{"formula": "CsBa2SnS4Cl", "sg": "No. 140", "experiment": "CsBa2SnS4Cl (α, monoclinic): band gap = 2.6 eV", "xc": "r2SCAN+rVV10", "calculated band gap E_g [eV]": 2.7}